| Formula | Symmetry | Case | Method | O-O distance (in the most stable configuration found) [Å] |
|---|---|---|---|---|
| Co | Fm-3m | O-O pair (interstitial O), 108-site supercell | r²SCAN | 2.46 |